Computed values

Task: estimate the r²SCAN+rVV10 result for the (100) facet of tetragonal AlBaGaSe4 (space group P4/nbm, No. 125) (top layer 2 Se, then BaGaAl, from the bulk band edges).
Answer: electron affinity 3.86 eV

Task: estimate the r²SCAN result for the (010) facet of monoclinic O8ScSe2V (space group P21/c, No. 14) (top layer O, then Sc, from the bulk band edges).
Answer: electron affinity 4.19 eV

Task: estimate the HSE06 result for the (001) surface of Ba2Si3O8 (space group P21/c) (ending in O over Ba, 2 O, BaSi, O, 2 O, Si, 2 O, Si, Si, 2 O, Si, 2 O, O, BaSi and O, from the bulk band edges).
Answer: electron affinity 0.13 eV

Q: What does r²SCAN+rVV10 give for the (010) facet of monoclinic Ba2P2Si (space group P21/c, No. 14) (top layer Ba, then Ba and 2 P, from the bulk band edges)?
A: The electron affinity is 1.73 eV.